- InAuPdY (110) in F-43m, film thickness 7.2 Å: SevenNet-0 (machine-learned potential) surface energy σ 0.75 J/m²
- CuAuPt4 (110) in P4/mmm, film thickness 7.8 Å: EAM (force field) surface energy σ 2.03 J/m²
- MgAu2AgAl2 in P-3m1, (10-10) surface, 15.5 Å film: PET-OMat-S (machine-learned potential) surface energy σ 1.02 J/m²
- GaAl3P2Sb2 in Cm, (010) surface, 6.2 Å film: SevenNet-l3i5+D3(BJ) (machine-learned potential) surface energy σ 0.85 J/m²
- ZnAu4 (10-11) in R-3m, film thickness 7.5 Å: HSE (remark: doubtful: it includes the strain energy of another functional's geometry) surface energy σ 0.87 J/m²
- Pb2MgS2Se (11-20) in P3m1, film thickness 8.1 Å: PET-OMat-S (machine-learned potential) surface energy σ 0.24 J/m²
- MoYN3 (110) in P21/m, film thickness 6.0 Å: HSE surface energy σ 0.87 J/m²
- CdZnSe2 in Pmn21, (100) surface, 6.2 Å film: PET-OMAD-S (machine-learned potential) surface energy σ 0.32 J/m²
- Pb2CaTe3 (010) in Immm, film thickness 6.4 Å: HSE surface energy σ 0.16 J/m²
- Cd4HgO5 in I4/m, (001) surface, 9.4 Å film: HSE (remark: doubtful: it includes the strain energy of another functional's geometry) surface energy σ 0.58 J/m²
- ZnRh2Y2 (010) in C2/c, film thickness 5.3 Å: HSE (remark: doubtful: it includes the strain energy of another functional's geometry) surface energy σ 1.35 J/m²
- CuHf4P (101) in P4/mcc, film thickness 8.1 Å: BEEF-vdW (remark: doubtful: it includes the strain energy of another functional's geometry) surface energy σ 1.92 J/m²
- Ni2TiSc (110) in P4/mmm, film thickness 6.4 Å: r²SCAN surface energy σ 1.53 J/m²
- TaCs2Br6 (110) in Fm-3m, film thickness 11.3 Å: GGA-PBEsol surface energy σ 0.10 J/m²
- AlZn4Cu4 (110) in I4/mmm, film thickness 11.0 Å: GGA-PBEsol surface energy σ 1.49 J/m²
- CeNi2Ge2 in I4/mmm, (100) surface, 6.1 Å film: GGA-PBEsol surface energy σ 1.69 J/m²